First-principles data

formula; symmetry; system; lab value; functional; remark; result
NbPtGe; Pnma; (010) surface, 3.9 Å film; -; r²SCAN+SOC; -; surface energy 1.78 J/m2
CsCl-type LuCd (110) surface; Pm-3m, no. 221; slab thickness = 15.3 Å; -; vdW-DF-cx; -; density of states within about 0.2 eV of the Fermi level 0.995 states/eV per atom
Zn2Cd2STe3; Cmm2, no. 35; -; -; mTASK; -; hole mass (harmonic mean over directions) 0.319 m_e
Sc5PtAu4; P4/mmm; -; -; HSE03; -; computed band gap 0.00 eV
WAl5; P6_322, no. 182; Cu incorporated on the W sublattice, 1 out of 6; -; HSE12s; -; density of states within about 0.4 eV of the Fermi level 0.232 states/eV per atom
FeSeS (001) surface; P2_13, no. 198; slab thickness = 11.0 Å; -; GGA-PBEsol; -; surface energy 1.22 J/m2
Li4Ba2SrCaP4; C2/m; -; -; HSE; doubtful: it includes the strain energy of another functional's geometry; energy of mixing from Li2BaCaP2 and Li2BaSrP2 in the P-3m1 structure 7.445 meV/atom
CaRuNiSi2; I-4m2, no. 119; -; -; r²SCAN; -; formation energy -0.73 eV/atom
IrRhAl4 (010) surface; C2/m, no. 12; slab thickness = 3.6 Å; -; r²SCAN; -; work function 3.92 eV
K4CdCl6 (tetrapotassium cadmium hexachloride); R-3c, no. 167; neutral Cl vacancy, simulation box of 44 atoms; -; GGA-PBEsol; -; "net spin moment of the cell 1 μB; largest spin moment on one atom 0.258 μB"
In2Sn2O7; C2/m, no. 12; -; -; MACE-MPA-0 (machine-learned potential); -; formation energy -1.65 eV/atom
TiRh2Ni; P4/mmm; neutral Ni-on-Ti antisite, 32-atom cell; -; HISS; -; "density of states within about 0.4 eV of the Fermi level 0.356 states/eV per atom; spin polarisation near the Fermi level -17.37 %; net spin moment of the cell 11.87 μB; largest spin moment on one atom 1.235 μB"
B5P3AsSb; R3m, no. 160; Si incorporated on the P sublattice (site 3 of 3), 1 out of 12; -; r²SCAN; -; substitution energy 1.17 eV
SrLaPt2P2; P6_3/mmc, no. 194; neutral P antisite on the Pt site, relative to the pure elements, supercell of 36 atoms; -; HSE; doubtful: it includes the strain energy of another functional's geometry; formation energy 1.69 eV
Lu3Ni2PdPb3; P-62m, no. 189; -; -; GGA-PBEsol; -; "density of states within about 0.4 eV of the Fermi level 0.444 states/eV per atom; energy of mixing from LuNiPb and LuPdPb in the P-62m structure 27.87 meV/atom"
Sn2GeSiO8; P2/m, no. 10; neutral Si vacancy, simulation box of 48 atoms; -; GGA-PBEsol; doubtful: the moment doesn't fit the electron count, so bands are partly filled on this k-mesh; "net spin moment of the cell 3.889 μB; largest spin moment on one atom 0.471 μB"
FeAsSe (010) surface; P2_1/c, no. 14; slab thickness = 5.8 Å; bulk FeAsSe (arsenopyrite type, P21/c): band gap = 0.6 eV (ceramic, thermal gap, from data at 600-900 K, resistivity versus temperature); r²SCAN+rVV10; -; computed band gap 0.29 eV
Cu7Ge; Fm-3m; neutral Ge vacancy, 32-atom cell; -; OFR2; -; density of states within about 0.4 eV of the Fermi level 0.324 states/eV per atom
Y2Sc4InN7; Imm2, no. 44; neutral N vacancy (site 1 of 7), relative to the pure elements, supercell of 28 atoms; -; mBEEF; doubtful: it includes the strain energy of another functional's geometry; formation energy 2.69 eV
Ti2GaC MAX phase; P63/mmc; (11-20) surface, 7.6 Å film; -; GGA-PBEsol; -; density of states within about 0.2 eV of the Fermi level 0.811 states/eV per atom
Li2MgIn; Fm-3m, no. 225; -; -; GGA-PBEsol; -; density of states within about 0.4 eV of the Fermi level 0.294 states/eV per atom
Pt3AuZn4; P4/mmm; Ni substituting for Pt (site 2 of 2), 1 in 12; -; GGA-PBEsol; -; substitution energy 0.66 eV
Mg9In4; I4/m; neutral In vacancy, 39-atom cell, Mg-rich; -; r²SCAN+SOC; doubtful: it includes the strain energy of another functional's geometry; formation energy 0.86 eV
Sc2InS; R-3m, no. 166; Br incorporated on the S sublattice, 1 out of 7; -; GGA-PBEsol; -; density of states within about 0.4 eV of the Fermi level 0.491 states/eV per atom
C11b Cr2Al; I4/mmm; Zn substituting for Cr, 1 in 18; -; DFT-LDA; -; density of states within about 0.4 eV of the Fermi level 0.764 states/eV per atom
Sc4Pt2AgCu; R-3m, no. 166; neutral Ag antisite on the Cu site, simulation box of 32 atoms; -; BEEF-vdW; -; density of states within about 0.4 eV of the Fermi level 0.758 states/eV per atom
Sr2Rh4ZnSn3; P-4m2; neutral Sn vacancy (4-fold site), 30-atom cell; -; r²SCAN; -; density of states within about 0.4 eV of the Fermi level 0.430 states/eV per atom
ScTaC2; Pmmn, no. 59; -; -; PET-MAD-S 1.6 (machine-learned potential); -; bulk modulus 211 GPa
TiMo3; Cmmm, no. 65; neutral Ti vacancy, simulation box of 36 atoms; -; HISS; -; density of states within about 0.4 eV of the Fermi level 0.532 states/eV per atom
MgLa4Zn3; Pmmm, no. 47; Hf incorporated on the La sublattice (next to 6 La, 2 Mg and 6 Zn), 1 out of 16; -; HSE; -; density of states within about 0.4 eV of the Fermi level 0.784 states/eV per atom
delafossite CuInO2; R-3m; Al substituting for In, 1 in 7; -; HSE; -; "computed widest gap near the Fermi level 1.860 eV; computed gap between filled and empty levels 1.860 eV"
BaPdSbO6; P312, no. 149; neutral Pd self-interstitial, relative to the pure elements, supercell of 27 atoms; -; BLYP; doubtful: it includes the strain energy of another functional's geometry; formation energy -1.19 eV